compound; symmetry; case; method; remark; result
amorphous InGaZnO_x (In/Ga/Zn molar ratio 10/1/1); -; "O atom (bonded to 2 In and 1 Zn; to 3 In and 1 Zn without the defect; 3.85 Å from the defect) at an O vacancy (charge 0; the missing O was bonded to 3 In; nearest metals In at 2.1 Å, In at 2.2 Å, In at 2.8 Å, In at 3.6 Å and In at 3.6 Å)"; LAK on r²SCAN geometries; "such values missed their lab check; a learned potential made the glass; it may ionize in a larger cell; includes a lasting rearrangement of the glass"; ¹⁷O C_Q 3.74 MHz
amorphous InGaZnO_x (In/Ga/Zn molar ratio 3/1/1); -; "O atom (bonded to 2 In, 1 Ga and 1 Zn; 3.41 Å from the defect) at interstitial H (charge -1; as H on metal; nearest metals In at 1.8 Å, In at 1.9 Å, In at 3.1 Å, In at 3.3 Å and Ga at 3.4 Å)"; DFT (r2SCAN); "such values missed their lab check; a learned potential made the glass; usually not the lowest form at this charge"; "¹⁷O C_Q -2.18 MHz; η_Q 0.85"
gaseous MoCl2(NCMe)2; -; name: bis(acetonitrile)dichloromolybdenum; binary-encounter-Bethe (BEB) theory on G0W0 levels//ωB97X-D3(BJ); not checked against measurements; "total cross section for ionization by electron impact at 50 eV 28.3 Å²; total cross section for ionization by electron impact at 70 eV 29.1 Å²; total cross section for ionization by electron impact at 100 eV 27.8 Å²; total cross section for ionization by electron impact at 200 eV 21.6 Å²; total cross section for ionization by electron impact at 500 eV 12.5 Å²; total cross section for ionization by electron impact at 1000 eV 7.53 Å²"
β-gallia; C2/m; calcium on the gallium site next to a missing oxygen atom, charge +3, spin 1, on the Ga site with 4 O at a mean 1.84 Å and the O site with 3 Ga at a mean 1.91 Å, about C1 symmetry, nucleus: Ga with 4 O at 1.83 to 1.85 Å, 3.32 Å from the atom with the most spin; DD-PBE0 on HSE06 geometries; the isotropic part lacks core polarization; "isotropic hf interaction constant a of ⁶⁹Ga -14.3 MHz; anisotropic part (A∥ − a_iso)/2 of the ⁶⁹Ga hyperfine interaction 0.37 MHz"
dissociation of adsorbed CH3CH2OH into adsorbed CH2CH2OH and H on the Ir(111) surface precovered with 1.9 MeCp ligands per nm²; -; in-plane cell area 1.61 nm²; rev-vdW-DF2; not checked against measurements; ΔE of reaction with adsorbates at infinite separation -0.11 eV
Ru(0001), with a quarter layer of O in hcp hollows (2×2); -; band of the symmetric C-H stretch of CH3 bonded to Al (one mode per cell) at the reacting site after the step AlMe3 → AlMe2* + Me*, 1.0 nm² cell; rev-vdW-DF2; the product may have lower forms; avg. bond length (stretching bonds) 1.103 Å
ZB gallium(III) arsenide; -; oxygen on the arsenic site next to silicon on the gallium site, charge -1, spin 1/2, about Cs symmetry, nucleus: As with 4 Ga at 2.43 to 2.53 Å, 2.53 Å from the atom with the most spin, mean of 2 alike; hybrid DFT (HSE06); "this charge is never the stable one; the isotropic part lacks core polarization; in a test radical the isotropic part was over 25% off the all-electron value"; "isotropic hyperfine coupling to arsenic-75 112 MHz; axial hyperfine interaction parameter b for ⁷⁵As (where A∥ = a + 2b) 10.2 MHz"
titanium monosilicide; Pnma; vacancy-mediated platinum diffusion, on the Si site, paired with a V_Si, axes b < c < a, rich limits from the pure elements or spontaneous vacancy formation, competing phases ignored; PBEsol on r²SCAN geometries; "the same calculation in r2SCAN missed its lab check; an upper bound; diffusion in real samples may be far faster"; "E_a for diffusion, equilibrium c_v, Ti-rich 4.10 eV; E_a for diffusion, equilibrium c_v, Si-rich 5.81 eV"
wurtzite gallium(III) nitride; P63mc; manganese on the gallium site next to sulfur on the nitrogen site, charge +1, Cs symmetry, local vibrational mode: the highest of 3, in a phonon gap; DFT (r2SCAN); its lab check passed, but had no case like this; harmonic frequency shift Δω for ³⁴S relative to ³²S at the defect's sulfur site -9.1 cm^-1
zero-bias junction of FE HfO2(001) (Pca2_1) with Ti-terminated TiN(111) on both sides; -; 8 cation planes thick, rock-salt TiN strained to fit the film, abrupt single-domain model, polarization counted from cubic fluorite, with 1/2 O removed and 1/2 F added for each outermost cation at its top interface, polarized away from the top interface; r²SCAN+rVV10; not checked against measurements; E_z in the film (+z along the out-of-plane polarization) -0.3 MV/cm
clean InSb(110) surface; -; reaction InCH3(g) → InCH3* (adsorption of a growth species), A = 1.80 nm² per surface cell; HSE06-D3(BJ)//r²SCAN+rVV10; not checked against measurements; E_ads (negative for exothermic adsorption) -1.73 eV
amorphous InGaZnO_x (In/Ga/Zn molar ratio 1/3/6); -; "O atom (neighbours Ga at 1.87 Å (which has 4 O), Zn at 1.99 Å (4 O), Zn at 2.02 Å (4 O), Zn at 2.26 Å (3 O); 3.45 Å from the defect) at an O vacancy (charge 0; the missing O was bonded to 4 Zn; nearest metals Zn at 1.6 Å, Zn at 1.8 Å, Zn at 1.8 Å, Zn at 2.9 Å and Zn at 3.1 Å), 1 eV broadening applied, energy calibrant: measured ZnO peak"; r²SCAN with half a core hole; "such values missed their lab check; a learned potential made the glass"; "O K-edge absorption threshold (taken at a cross-section of 0.25 Mb) 531.95 eV; O K-edge XAS intensity-weighted average energy (IWAE, 528–548 eV) 538.73 eV; X-ray energy at which the O K-edge absorption has its only peak 536.8 eV"
amorphous In-Ga oxide (In:Ga = 1:5); -; "Ga atom (with a share of the trapped electrons; neighbours O at 1.88, 1.97 and 1.99 Å; nearest metal Ga at 2.63 Å; 1.53 Å from the defect) at an O vacancy (charge 0; the missing O was bonded to 3 Ga; nearest metals Ga at 1.5 Å, Ga at 1.7 Å, Ga at 1.9 Å, Ga at 3.6 Å and Ga at 3.6 Å)"; r²SCAN ΔSCF; "not checked against measurements; a learned potential made the glass"; Ga 2p core-level shift (CLS) from the mean Ga binding energy in the pristine film -0.37 eV
c-boron nitride; -; iron on the boron site, net spin moment: 0 μB for charge +1, 1 μB for charge 0, metastable defect configuration for charge 0; DD-r²SCAN; "a lower electronic state was found; such values missed their lab check"; "energy released on relaxing charge state +1 from the equilibrium geometry of charge state 0 to its own 0.59 eV; HR factor, q = +1, starting at the q = 0 geometry 6.2; ħΩ (charge +1, +1/0 configuration coordinate) 84 meV; energy released on relaxing charge state 0 from the equilibrium geometry of charge state +1 to its own 0.63 eV; HR factor, q = 0, starting at the q = +1 geometry 6.5; ħΩ (charge 0, +1/0 configuration coordinate) 87 meV"
ordered Hf0.5Zr0.5O2; Pc; tantalum on the hafnium site next to yttrium on the zirconium site, polar orthorhombic phase, Hf and Zr in alternate (001) planes, charge +1, spin 1/2, about C1 symmetry, nucleus: Y with 8 O at 2.19 to 3.02 Å, part of the defect, 2.38 Å from the atom with the most spin; hybrid DFT (HSE06); "a lower, rearranged state exists; the isotropic part lacks core polarization"; "isotropic HFCC of ⁸⁹Y 1.42 MHz; Y-89 axial HFCC b (A∥ = a_iso + 2b) -0.54 MHz"
CdTe (F-43m) with As on 6.25% of the Te sites (9.0×10²⁰ cm⁻³); -; periodic array of neutral dopants, at the undoped r2SCAN+rVV10 lattice, no spin-orbit coupling; LAK on r²SCAN geometries; not checked against measurements; "VBM shift upon doping, with host-core alignment 0.125 eV; VBM spectral weight 94 %; As character of the VBM 8.6 %; change in CBM energy due to doping, with the host atom cores as reference 0.028 eV; unfolded spectral weight of the conduction band minimum 100 %; As-projected weight of the conduction-band edge 3.0 %"